First-principles data

HSE predicts that the (100) surface of HfZr5N5 [C2/m] (9.6 Å film) has a computed VBM–CBM gap of 0.0 eV.